DFT (PBEsol) predicts that SnPd<sub>2</sub>Ti in I4/mmm has an atomic volume of 16 Å³ per atom.
r2SCAN+SOC gives a neutral native molybdenum interstitial in MoHf<sub>5</sub>Si<sub>4</sub> in P4/m (30-atom cell) a density of states within about 0.4 eV of the Fermi energy of 0.426 states/eV per atom.